Mn3CrAl4B4 (Cm, monoclinic) by PET-OMat-S (machine-learned potential) → volume 11.2 Å³ per atom
Al3GaBP5 (Cm, monoclinic) by r2SCAN → mean electron effective mass 0.35 electron masses
Cs3PoSe (P-6) by LDA → computed widest gap near the Fermi level 1.018 eV, computed gap between filled and empty levels 1.018 eV
NbPd2 (Immm), (010) surface, 5.9 Å film by PBEsol → computed band gap 0.00 eV
Cs4CdZnPb2 (C2/m), Au substituting for Cd, 1 in 4 by PBEsol (remark: doubtful: the moment doesn't fit the electron count, so bands are partly filled on this k-mesh) → net spin moment of the cell 0.750 μB, largest spin moment on one atom 0.061 μB
KBaSb (P31m, trigonal), Te-on-Sb substitution (next to 3 Ba and 6 K), 1 in 18 by HSE06 → computed widest gap near the Fermi level 1.114 eV, computed gap between filled and empty levels 0.000 eV
UBiTe (100) (P4/nmm, tetragonal), 8.7 Å film by HSE06 (remark: doubtful: it includes the strain energy of another functional's geometry) → surface energy 0.68 J/m²
A15 Cr3Si, Ta-on-Cr substitution, 1 in 24 by HSE06 → density of states within about 0.4 eV of the Fermi level 0.457 states/eV per atom
In6AlPAs6 (Imm2, orthorhombic), Si-on-As substitution (site 3 of 3), 1 in 12 by HSE06 (remark: doubtful) → computed widest gap near the Fermi level 0.411 eV, net spin moment of the cell 0.000 μB, largest spin moment on one atom 0.000 μB
Ca3Pd9B2Ge (P-3, trigonal), La-on-Ca substitution (12-fold site), 1 in 9 by r2SCAN → substitution energy -0.34 eV
ZnInF6 (11-20) (R-3, rhombohedral), 7.9 Å film by HSE06 → computed band gap 0.00 eV
Ag3AuGa3 (Amm2, orthorhombic) by MACE-MPA-0 (machine-learned potential) → volume 18.0 Å³ per atom